DFT results

formula  case  method  Si–Ge(leaving group) Wiberg bond index  intrinsic atomic orbital (IAO) charge on the Si center [e]  partial charge on the leaving germanium from intrinsic atomic orbital analysis [e]
second transition state in the aqueous oxidation of the Si-Ge bond of Si(OH)2-Ge on an edge of a ten-atom cage cut from silicon and capped with H, as on a (100) face, with Si elsewhere (a cluster model of SiGe) by H2O2  3 further explicit waters, etchant at 1 mol/L, multistep oxidation; at this point: 2 H transfers  ωB97M-V/SMD//B3LYP-D4  0.80  1.19  -0.17
second transition state in the aqueous oxidation of the Si-Ge bond of SiH2(OH)-GeH3 (a cluster model of SiGe) by H2O2 with NH3  3 further explicit waters, etchant at 1 mol/L, its parts already together, multistep oxidation; at this point: Ge-O forms, Si-Ge breaks, O-O breaks and H transfer  ωB97M-V/SMD//B3LYP-D4  0.66  1.07  0.09